DFT results

Crystal, Case, Method, Result
gas-phase ligand exchange TiHCpCl2 + BH3 → TiH2CpCl + BH2Cl, -, ωB97X-D3(BJ), Ti-H distance (new bond in the first product) 1.68 Å; Ti-H Mayer bond order (new bond in the first product) 0.94; Hirshfeld charge on the Ti in the first product 0.34 e
entrance-channel complex of the gas-phase SiH3N(CH3)2 + TiCl4 → SiH2ClN(CH3)2 + TiHCl3 exchange reaction, calculated as a singlet, ωB97X-D3(BJ), Ti-H distance (bond that the reaction forms) 3.38 Å; Ti-H Mayer bond order (bond that the reaction forms) 0.00